First-principles data

PBE0-D3(BJ)//ωB97X-D3(BJ) predicts that the removal of one bromine atom from an isolated SiOFBr molecule to leave SiOF (remark: not checked against measurements) has a BDE at 0 K of 3.63 eV.
ωB97M-V//ωB97X-D3(BJ) gives the gas-phase atomization of TeI to Te + I (remark: not checked against measurements) a BDE at 0 K of 1.69 eV.
PBE0-D3(BJ)//ωB97X-D3(BJ) predicts that the gas-phase dissociation InCl2(NEtMe) → InCl(NEtMe) + Cl (remark: not checked against measurements) has a BDE at 0 K of 3.60 eV.
ωB97M-V//ωB97X-D3(BJ) predicts that the gas-phase dissociation SnH2(iPr) → SnH(iPr) + H (remark: not checked against measurements) has a BDE at 0 K of 2.04 eV.
CCSD(T)//ωB97X-D3(BJ) predicts that the removal of one bromine atom from an isolated NFBr$_2$ molecule to leave NFBr (remark: not checked against measurements) has a BDE at 0 K of 1.15 eV.
ωB97M-V//ωB97X-D3(BJ) predicts that the gas-phase dissociation F2 → F + F (parent molecule: fluorine) (remark: not checked against measurements) has a BDE at 0 K of 1.54 eV.
B2GP-PLYP-D3(BJ)//ωB97X-D3(BJ) predicts that the gas-phase dissociation GeCl2(NMe2) → GeCl(NMe2) + Cl (remark: not checked against measurements) has a BDE at 0 K of 1.94 eV.
PBE0-D3(BJ)//ωB97X-D3(BJ) gives the reaction WO(OH)$_2$(g) → WO(OH)(g) + OH(g) (remark: not checked against measurements) a BDE at 0 K of 5.08 eV.
r2SCAN-D4//ωB97X-D3(BJ) predicts that the gas-phase dissociation MoO2Et → MoO2 + C2H5 (remark: not checked against measurements) has a BDE at 0 K of 3.00 eV.
r2SCAN-D4//ωB97X-D3(BJ) predicts that the gas-phase dissociation MoCp(CO)2(NO) → Mo(CO)2(NO) + Cp (remark: not checked against measurements; the double hybrid and the other functionals disagree) has a BDE at 0 K of 4.81 eV.
B2GP-PLYP-D3(BJ)//ωB97X-D3(BJ) gives the gas-phase dissociation Ru(C2H4)(CO)2 → Ru(C2H4)(CO) + CO (remark: not checked against measurements; a ground state's spin is unsure) a BDE at 0 K of 2.02 eV.
PBE0-D3(BJ)//ωB97X-D3(BJ) gives the gas-phase dissociation InMe2(OtBu) → InMe2 + OtBu (remark: not checked against measurements) a BDE at 0 K of 3.28 eV.
CCSD(T)//ωB97X-D3(BJ) gives the gas-phase dissociation GeMe2(OH)2 → GeMe2(OH) + OH (remark: not checked against measurements) a BDE at 0 K of 4.71 eV.
ωB97M-V//ωB97X-D3(BJ) gives the reaction Mg(NH$_2$)(g) → Mg(g) + NH$_2$(g) (remark: not checked against measurements) a BDE at 0 K of 1.73 eV.
PBE0-D3(BJ)//ωB97X-D3(BJ) predicts that the reaction TaF$_5$(CO)(g) → TaF$_5$(g) + CO(g) (remark: not checked against measurements) has a BDE at 0 K of 0.39 eV.
B2GP-PLYP-D3(BJ)//ωB97X-D3(BJ) predicts that the gas-phase dissociation AlMe2(nBu) → AlMe(nBu) + CH3 (remark: not checked against measurements) has a BDE at 0 K of 3.47 eV.
CCSD(T)//ωB97X-D3(BJ) predicts that the removal of one iodine atom from an isolated CHClI molecule to leave CHCl (remark: not checked against measurements; a ground state's spin is unsure; spin-contaminated) has a BDE at 0 K of 2.32 eV.
ωB97M-V//ωB97X-D3(BJ) predicts that the gas-phase dissociation 1-C6H12 → CH3CH2CH2CHCHCH2 + H (parent molecule: 1-hexene) (remark: not checked against measurements) has a BDE at 0 K of 3.56 eV.
ωB97M-V//ωB97X-D3(BJ) predicts that the reaction Cu(CO)(g) → Cu(g) + CO(g) (remark: not checked against measurements) has a BDE at 0 K of 0.33 eV.
B2GP-PLYP-D3(BJ)//ωB97X-D3(BJ) predicts that the gas-phase dissociation Nb(OEt)5 → Nb(OEt)4 + OEt (remark: not checked against measurements; a structure keeps a stray imaginary mode) has a BDE at 0 K of 4.04 eV.
CCSD(T)//ωB97X-D3(BJ) predicts that the removal of one hydrogen atom from an isolated AcOH molecule to leave CH$_2$C(O)OH (parent molecule: acetic acid) (remark: not checked against measurements) has a BDE at 0 K of 4.20 eV.
ωB97M-V//ωB97X-D3(BJ) gives the gas-phase dissociation Me2S2 → CH3SS + CH3 (parent molecule: dimethyl disulfide) (remark: not checked against measurements) a BDE at 0 K of 2.51 eV.
CCSD(T)//ωB97X-D3(BJ) gives the removal of one fluorine atom from an isolated VOF$_3$ molecule to leave VOF$_2$ (remark: not checked against measurements; some of this molecule's thresholds have a large triples correction) a BDE at 0 K of 5.10 eV.
PBE0-D3(BJ)//ωB97X-D3(BJ) gives the gas-phase dissociation GaMe2(SiMe3) → GaMe2 + SiMe3 (remark: not checked against measurements) a BDE at 0 K of 2.84 eV.
r2SCAN-D4//ωB97X-D3(BJ) predicts that the removal of one chlorine atom from an isolated SiCl$_2$(OH$_2$) molecule to leave SiCl(OH$_2$) (remark: not checked against measurements) has a BDE at 0 K of 4.42 eV.
ωB97M-V//ωB97X-D3(BJ) predicts that the gas-phase dissociation AsH2Ph → AsH2 + Ph (remark: not checked against measurements) has a BDE at 0 K of 3.11 eV.
PBE0-D3(BJ)//ωB97X-D3(BJ) predicts that the gas-phase dissociation GaCl2(dmp) → GaCl2 + dmp (dmp: 3-dimethylaminopropyl) (remark: not checked against measurements) has a BDE at 0 K of 4.03 eV.
ωB97M-V//ωB97X-D3(BJ) gives the gas-phase dissociation WH2Cl2 → WH2Cl + Cl (remark: not checked against measurements) a BDE at 0 K of 4.46 eV.
r2SCAN-D4//ωB97X-D3(BJ) predicts that the removal of one iodine atom from an isolated MoOClI molecule to leave MoOCl (remark: not checked against measurements) has a BDE at 0 K of 3.13 eV.
PBE0-D3(BJ)//ωB97X-D3(BJ) gives the removal of one fluorine atom from an isolated MoO$_2$F molecule to leave MoO$_2$ (remark: not checked against measurements) a BDE at 0 K of 5.74 eV.
ωB97M-V//ωB97X-D3(BJ) gives the gas-phase dissociation SnEt → Sn + C2H5 (remark: not checked against measurements; an atom's spin-orbit lowering may be too small) a BDE at 0 K of 2.04 eV.
B2GP-PLYP-D3(BJ)//ωB97X-D3(BJ) predicts that the gas-phase dissociation Si(vinyl) → Si + C2H3 (remark: not checked against measurements) has a BDE at 0 K of 3.41 eV.